crystal; system; method; remark; E_seg vs. substitutional solute in bulk RhAl (E_seg < 0: segregation favored) [eV]
substitutional Ni on the Rh site at the Σ3 (112)[1-10] symmetric tilt grain boundary of CsCl-type RhAl; Rh-site substitution at the loosest site, GB area per solute 0.87 nm²; DFT (r2SCAN); not checked against measurements; -0.03